DFT results

With HSE06, we obtain for the (100) surface of Na3TaS4 [I-42m] (6.2 Å film) an average distance from each atom to its closest neighbor of 2.443 Å, a z$_{max}$ − z$_{min}$ of the slab's atomic positions of 4.194 Å and a shortest interatomic distance d$_{min}$ of 2.260 Å. Calculations on the (11-20) surface of NiAs-type TiSe [P63/mmc] (10.1 Å film) with r²SCAN yield an average distance from each atom to its closest neighbor of 2.518 Å, a z$_{max}$ − z$_{min}$ of the slab's atomic positions of 9.009 Å and a shortest interatomic distance d$_{min}$ of 2.415 Å. With r2SCAN+D3(BJ), we obtain for a two-dimensional structure of ZrTaSn$_2$Se$_8$ [P2/m] (layer number N = 1) an average distance from each atom to its closest neighbor of 2.646 Å, a vertical distance between the top and bottom atoms of 3.265 Å, a unit-cell edge length a of 3.726 Å and a lattice constant b of 13.42 Å. Calculations on the (11$\bar{2}$0) surface of Mg$_2$InN [P6$_3$/mmc] (t$_{film}$ = 8.0 Å) with r²SCAN yield an average distance from each atom to its closest neighbor of 2.286 Å, a z$_{max}$ − z$_{min}$ of the slab's atomic positions of 6.246 Å and a shortest interatomic distance d$_{min}$ of 1.977 Å. Calculations on the (100) surface of Fe$_7$Si [I4/mmm] (t$_{film}$ = 7.9 Å) with PBEsol yield an average distance from each atom to its closest neighbor of 2.373 Å, a z$_{max}$ − z$_{min}$ of the slab's atomic positions of 5.978 Å and a shortest interatomic distance d$_{min}$ of 2.332 Å. Calculations on YbPd$_2$Pt [P4/mmm] with r²SCAN (remark: doubtful) yield an average distance from each atom to its closest neighbor of 2.871 Å, an average bond length from Pt to its 12 closest atoms of 2.881 Å and an average bond length from Pd to its 12 closest atoms of 2.881 Å. With r²SCAN, we obtain for the (110) surface of Hf$_2$VC$_3$ [I4/mmm] (t$_{film}$ = 4.5 Å) an average distance from each atom to its closest neighbor of 2.093 Å, a z$_{max}$ − z$_{min}$ of the slab's atomic positions of 2.244 Å and a shortest interatomic distance d$_{min}$ of 1.925 Å. With PBEsol, we obtain for the (001) surface of MgEr$_2$ [I4/mmm] (t$_{film}$ = 6.6 Å) an average distance from each atom to its closest neighbor of 3.266 Å, a z$_{max}$ − z$_{min}$ of the slab's atomic positions of 4.047 Å and a shortest interatomic distance d$_{min}$ of 3.266 Å. Calculations on a two-dimensional structure of GeTe [P3m1] (layer number N = 1) with r2SCAN+rVV10 yield an average distance from each atom to its closest neighbor of 2.729 Å, a vertical distance between the top and bottom atoms of 1.546 Å and a unit-cell edge length a of 3.896 Å. With r²SCAN, we obtain for the (101) surface of VMo4Ge3 [I4/mcm] (8.7 Å film) an average distance from each atom to its closest neighbor of 2.550 Å, a z$_{max}$ − z$_{min}$ of the slab's atomic positions of 7.384 Å and a shortest interatomic distance d$_{min}$ of 2.425 Å. With r²SCAN, we obtain for the (11$\bar{2}$0) surface of Au$_2$GeSb [R$\bar{3}$m] (t$_{film}$ = 4.0 Å) an average distance from each atom to its closest neighbor of 2.563 Å, a z$_{max}$ − z$_{min}$ of the slab's atomic positions of 2.158 Å and a shortest interatomic distance d$_{min}$ of 2.516 Å. Calculations on the (001) surface of Au$_6$Ag$_5$Cu [Immm] (t$_{film}$ = 12.1 Å) with r²SCAN yield an average distance from each atom to its closest neighbor of 2.815 Å, a z$_{max}$ − z$_{min}$ of the slab's atomic positions of 10.30 Å and a shortest interatomic distance d$_{min}$ of 2.763 Å. With r²SCAN, we obtain for the (110) surface of Pt3AuZn4 [P4/mmm] (10.1 Å film) an average distance from each atom to its closest neighbor of 2.630 Å, a z$_{max}$ − z$_{min}$ of the slab's atomic positions of 8.359 Å and a shortest interatomic distance d$_{min}$ of 2.551 Å. Calculations on a film, in (010) orientation, of Hf$_2$ZrIn$_3$ (~13 Å thick ({110} of the parent tetragonal lattice), outermost In replaced by Ga) with PBEsol yield an average distance from each atom to its closest neighbor of 3.027 Å, a vertical distance between the top and bottom atoms of 10.74 Å and a substituent–host nearest-neighbor distance in the film of 2.992 Å. Calculations on the (11$\bar{2}$0) surface of CoCuSn$_4$ [R$\bar{3}$m] (t$_{film}$ = 4.4 Å) with r²SCAN yield an average distance from each atom to its closest neighbor of 2.603 Å, a z$_{max}$ − z$_{min}$ of the slab's atomic positions of 2.394 Å and a shortest interatomic distance d$_{min}$ of 2.586 Å. With r²SCAN, we obtain for the (001) surface of ordered Ta$_{0.2}$Nb$_{0.8}$ [I4/m] (t$_{film}$ = 6.5 Å) an average distance from each atom to its closest neighbor of 2.651 Å, a z$_{max}$ − z$_{min}$ of the slab's atomic positions of 4.808 Å and a shortest interatomic distance d$_{min}$ of 2.623 Å. Calculations on the (11$\bar{2}$0) surface of InBi [P6$_3$mc] (t$_{film}$ = 7.1 Å) with r²SCAN yield an average distance from each atom to its closest neighbor of 2.913 Å, a z$_{max}$ − z$_{min}$ of the slab's atomic positions of 5.301 Å and a shortest interatomic distance d$_{min}$ of 2.899 Å. With r²SCAN, we obtain for the (11$\bar{2}$0) surface of CsReCl$_6$ [R$\bar{3}$] (t$_{film}$ = 9.3 Å) an average distance from each atom to its closest neighbor of 2.475 Å, a z$_{max}$ − z$_{min}$ of the slab's atomic positions of 8.555 Å and a shortest interatomic distance d$_{min}$ of 2.290 Å. With r²SCAN, we obtain for the (001) surface of ordered Ge$_{0.5}$Si$_{0.5}$O$_2$ [P$\bar{4}$2$_1$m] (t$_{film}$ = 5.6 Å) an average distance from each atom to its closest neighbor of 1.684 Å, a z$_{max}$ − z$_{min}$ of the slab's atomic positions of 5.603 Å and a shortest interatomic distance d$_{min}$ of 1.662 Å. Calculations on the (100) surface of Nb$_6$WPd [I4/mmm] (t$_{film}$ = 4.6 Å) with r²SCAN yield an average distance from each atom to its closest neighbor of 2.658 Å, a z$_{max}$ − z$_{min}$ of the slab's atomic positions of 2.357 Å and a shortest interatomic distance d$_{min}$ of 2.549 Å. With r²SCAN, we obtain for the (110) surface of NbNi [P4/mmm] (t$_{film}$ = 7.6 Å) an average distance from each atom to its closest neighbor of 2.591 Å, a z$_{max}$ − z$_{min}$ of the slab's atomic positions of 5.816 Å and a shortest interatomic distance d$_{min}$ of 2.554 Å. Calculations on a film, in (010) orientation, of Pt$_5$In (≈12 Å thick, Pt → Cu substitution at the outermost Pt sites) with PBEsol yield an average distance from each atom to its closest neighbor of 2.646 Å, a vertical distance between the top and bottom atoms of 9.457 Å and a substituent–host nearest-neighbor distance in the film of 2.552 Å. Calculations on the (10$\bar{1}$1) surface of AlB2-type HfB$_2$ [P6/mmm] (t$_{film}$ = 14.9 Å) with r²SCAN yield an average distance from each atom to its closest neighbor of 2.017 Å, a z$_{max}$ − z$_{min}$ of the slab's atomic positions of 13.35 Å and a shortest interatomic distance d$_{min}$ of 1.766 Å. With r2SCAN+rVV10, we obtain for a two-dimensional structure of MnAs$_2$F$_{12}$ [P$\bar{1}$] (layer count 2) an average distance from each atom to its closest neighbor of 1.764 Å, a vertical distance between the top and bottom atoms of 14.92 Å and an average layer spacing d$_{avg}$ of 7.983 Å.